Calculated properties

According to r2SCAN meta-GGA, V6MnFe (Pm-3, no. 200) has a formation energy from the elements of -0.1 eV per atom.
According to r2SCAN+rVV10, C6H18Cl2N18NiO4 (P3, no. 143) has a formation energy from the elements of -0.1 eV per atom.
According to r2SCAN meta-GGA, VNi9Ga2 (P4/mmm, no. 123) has a formation energy from the elements of -0.3 eV per atom.
At the r2SCAN meta-GGA level, LaAuOTe (Cmme) shows a formation energy from the elements of -2.0 eV per atom.
According to r2SCAN+rVV10, Pu3I7Br (P3m1, no. 156) has a formation energy from the elements of -1.5 eV per atom.
According to r2SCAN meta-GGA, conichalcite (CaCu(AsO4)(OH)) has a formation energy from the elements of -1.8 eV per atom.
According to r2SCAN+rVV10, TaTe2 (R3m, no. 160) has a formation energy from the elements of -0.4 eV per atom.
According to r2SCAN meta-GGA, Ca3NiPd6Pt2 (R-3m, no. 166) has a formation energy from the elements of -0.5 eV per atom.
At the r2SCAN meta-GGA level, Zr2VPt9 (P4/mmm) shows a formation energy from the elements of -0.9 eV per atom.
At the r2SCAN meta-GGA level, Cu4AgBi (F-43m) shows a formation energy from the elements of 0.1 eV per atom.
At the r2SCAN+U level, BaCaCrF7 (P21/c, no. 14) shows a formation energy from the elements of -3.8 eV per atom.
At the r2SCAN meta-GGA level, YSbO4 (P21/c, no. 14) shows a formation energy from the elements of -2.6 eV per atom.
According to r2SCAN meta-GGA, Pd2SbO6 (P42/mnm, no. 136) has a formation energy from the elements of -0.9 eV per atom.
At the r2SCAN meta-GGA level, HfTiCSe (P63mc, no. 186) shows a formation energy from the elements of -1.3 eV per atom.
At the r2SCAN meta-GGA level, TaNb2Sn (P42/mmc, no. 131) shows a formation energy from the elements of -0.2 eV per atom.
At the r2SCAN+rVV10 level, RbMgRhCl6 (P312, no. 149) shows a formation energy from the elements of -1.7 eV per atom.
According to r2SCAN+rVV10, Cs3RbK2As2 (P3m1, no. 156) has a formation energy from the elements of -0.5 eV per atom.
At the r2SCAN meta-GGA level, RbHSeO4 (P1, no. 1) shows a formation energy from the elements of -1.2 eV per atom.
At the r2SCAN meta-GGA level, LaY2Ag6 (P6/mmm, no. 191) shows a formation energy from the elements of -0.3 eV per atom.
According to r2SCAN meta-GGA, YPt3As (I4mm, no. 107) has a formation energy from the elements of -0.9 eV per atom.
According to r2SCAN+rVV10, Sr3Rh2Bi4 (C2/m, no. 12) has a formation energy from the elements of -0.7 eV per atom.
According to r2SCAN meta-GGA, Sc2TiRh5Si2 (P4/mbm) has a formation energy from the elements of -1.0 eV per atom.
At the r2SCAN meta-GGA level, TlBa2NpF8 (I-4m2) shows a formation energy from the elements of -3.8 eV per atom.
At the r2SCAN+rVV10 level, Cs2NaAcI6 (Fm-3m) shows a formation energy from the elements of -1.7 eV per atom.
At the r2SCAN+U level, CuMg2TeO6 (P1, no. 1) shows a formation energy from the elements of -1.9 eV per atom.
According to r2SCAN meta-GGA, Ba6PdPt (P-31c, no. 163) has a formation energy from the elements of -0.4 eV per atom.
At the r2SCAN+U+rVV10 level, Rb3Mo2Cl9 (P63/mmc, no. 194) shows a formation energy from the elements of -1.8 eV per atom.
At the r2SCAN meta-GGA level, Zr4Cu2C (Fd-3m, no. 227) shows a formation energy from the elements of -0.4 eV per atom.
According to r2SCAN meta-GGA, Gd3SbO3 (C2/m, no. 12) has a formation energy from the elements of -3.0 eV per atom.
At the r2SCAN meta-GGA level, Y3RhIr2ZnSn2 (Amm2, no. 38) shows a formation energy from the elements of -0.8 eV per atom.
According to r2SCAN meta-GGA, DyOsB4 (Pbam, no. 55) has a formation energy from the elements of -0.7 eV per atom.
According to r2SCAN meta-GGA, Pd3Pt2Au3 (Immm, no. 71) has a formation energy from the elements of 0.0 eV per atom.